First-principles data

Task: estimate the r2SCAN+rVV10 result for Co single adatom on one-layer WS$_2$, 3% biaxial stretch (remark: this method missed its lab check on metal adatoms).
Answer: adsorption energy from the free atom (negative if bound) -2.261 eV

Q: What does PBEsol give for a single bismuth atom on the (0001) face of titanium (remark: the same calculation in r2SCAN+rVV10 missed its lab check on metal adatoms; the program warned about an electronic state)?
A: The adsorption energy from the free atom (negative if bound) is -4.473 eV.

Task: estimate the r2SCAN+rVV10 result for a single Pb adatom on Si(111), with one Cl on each top Si atom (remark: this method missed its lab check on metal adatoms).
Answer: adsorption energy from the free atom (negative if bound) -0.908 eV

Q: What does RPBE give for a single silicon atom on the (111) face of palladium (remark: not checked against measurements; the slab's magnetism may be an artefact)?
A: The adsorption energy from the free atom (negative if bound) is -5.468 eV.

Q: What does r2SCAN+rVV10 give for a single Zr adatom on the bare anatase TiO$_2$(101) surface (remark: this method missed its lab check on metal adatoms; the adatom is metastable, as it's lower once it enters or rearranges the surface)?
A: The adsorption energy from the free atom (negative if bound) is -6.169 eV.

Task: estimate the RPBE result for a single Pt adatom on Pt(111) at an Cl coverage of 0.25 ML (remark: the same calculation in r2SCAN+rVV10 missed its lab check on metal adatoms; the adatom is metastable, as it's lower once it enters or rearranges the surface; the clean slab's structure differs between functionals; the added element's arrangement is assumed).
Answer: adsorption energy from the free atom (negative if bound) -4.869 eV

Task: estimate the r2SCAN+rVV10 result for a single Cl adatom on Hf(0001) (remark: not checked against measurements; the program warned about an electronic state; the slab's magnetism may be an artefact).
Answer: adsorption energy from the free atom (negative if bound) -5.336 eV

Q: What does r2SCAN+rVV10 give for an isolated Co adatom on Cu(100) whose top layer contains Bi at a fraction of 1/4 (remark: this method missed its lab check on metal adatoms; the adatom is metastable, as it's lower once it enters or rearranges the surface; the added element's arrangement is assumed)?
A: The adsorption energy from the free atom (negative if bound) is -2.913 eV.

Q: What does PBEsol give for the Ir adatom on single-layer 1T-SnS$_2$ (remark: the same calculation in r2SCAN+rVV10 missed its lab check on metal adatoms)?
A: The adsorption energy from the free atom (negative if bound) is -6.767 eV.

Task: estimate the PBEsol result for a single aluminum atom on the (110) face of niobium (remark: the same calculation in r2SCAN+rVV10 missed its lab check on metal adatoms).
Answer: adsorption energy from the free atom (negative if bound) -3.690 eV

Task: estimate the PBEsol result for Fe₁ on the siloxane-bridged α-quartz SiO$_2$(0001) surface (remark: the same calculation in r2SCAN+rVV10 missed its lab check on metal adatoms).
Answer: adsorption energy from the free atom (negative if bound) -0.161 eV

Task: estimate the RPBE result for a single carbon atom on the (100) face of tantalum (remark: not checked against measurements).
Answer: adsorption energy from the free atom (negative if bound) -8.983 eV

Task: estimate the rev-vdW-DF2 result for Pd₁ on H-passivated diamond(111) (one H per top C atom) (remark: the same calculation in r2SCAN+rVV10 missed its lab check on metal adatoms).
Answer: adsorption energy from the free atom (negative if bound) -0.950 eV

Task: estimate the RPBE result for an isolated Mn adatom on Ag(111) under 3% biaxial compressive strain (remark: the same calculation in r2SCAN+rVV10 missed its lab check on metal adatoms).
Answer: adsorption energy from the free atom (negative if bound) -1.306 eV

Q: What does PBEsol give for a single niobium atom on the (100) face of molybdenum (remark: the same calculation in r2SCAN+rVV10 missed its lab check on metal adatoms)?
A: The adsorption energy from the free atom (negative if bound) is -7.931 eV.

Task: estimate the PBEsol result for a single Ir adatom on monolayer h-BN (remark: the same calculation in r2SCAN+rVV10 missed its lab check on metal adatoms; functionals disagree on its spin).
Answer: adsorption energy from the free atom (negative if bound) -1.632 eV